A V_Ga^{0} center in TiCoPtGa [R3m] (32-atom host supercell) was studied in r²SCAN, where its density of states N(E) averaged over approximately EF ± 0.4 eV equals 0.474 states/eV per atom, its spin polarisation near the Fermi level equals -0.34 %, its total magnetization of the cell equals 1.196 μ_B and its largest atomic spin magnetic moment equals 1.713 μ_B.

Within mBEEF, Y3PdZn3Si2 [P31m] is found to have a density of states N(E) averaged over approximately EF ± 0.4 eV of 0.386 states/eV per atom.

Within N12, a neutral Al vacancy (14-fold site) in Pd2CuAl3 [P-3m1] (36-atom cell) is found to have a density of states N(E) averaged over approximately EF ± 0.4 eV of 0.251 states/eV per atom.

Within HSE06, a Si_Pt center in fcc platinum (on 1 of 27 sublattice sites) is found to have a density of states N(E) averaged over approximately EF ± 0.4 eV of 1.064 states/eV per atom.